DFT results

| Compound | Symmetry | System | Theory | Result |
|---|---|---|---|---|
| Zr3S3Se2Te | P3m1 | Sc substituting for Zr (next to 6 S), 1 in 12 | TM | electronic density of states near the Fermi level (within about 0.4 eV) 0.209 states/eV per atom |
| ordered In0.5Ga1.5BAs3 | Pm | P-for-As substitution (P_As) (site 3 of 6), sublattice concentration 1/12 | GAM | electronic density of states near the Fermi level (within about 0.4 eV) 0.051 states/eV per atom |
| URuB4 | Cmmm | neutral vacant B site (Va_B) (site 3 of 3), supercell size: 24 atoms | PBEsol | electronic density of states near the Fermi level (within about 0.4 eV) 0.930 states/eV per atom |
| TaVW4Mo2 | P-4m2 | - | BEEF-vdW | electronic density of states near the Fermi level (within about 0.4 eV) 0.477 states/eV per atom |
| MgPd3In3 | R-3m | - | r2SCAN | electronic density of states near the Fermi level (within about 0.4 eV) 0.385 states/eV per atom |
| SnGe3Si10 | R3m | In-for-Si substitution (In_Si) (site 7 of 10), sublattice concentration 1/30 | r2SCAN | electronic density of states near the Fermi level (within about 0.4 eV) 0.102 states/eV per atom |
| Co2PtNi8 | C2/m | - | PBEsol+SOC | electronic density of states near the Fermi level (within about 0.4 eV) 1.340 states/eV per atom; maximum site-projected spin moment 1.750 Bohr magnetons; magnitude of the largest atomic orbital magnetic moment 0.085 Bohr magnetons |
| YSc2Hf3N6 | C2/m | - | r2SCAN | electronic density of states near the Fermi level (within about 0.4 eV) 0.232 states/eV per atom |